Computed values

r2SCAN+D3(BJ) run on FeIn7Se8 (space group Pm, No. 6), middle dopant pair finished: shortest distance between the two Fe atoms = 4.031 Å
r²SCAN run on In2Cu7FeMg2 (space group P2_1, No. 4), middle dopant pair finished: shortest distance between the two Fe atoms = 4.288 Å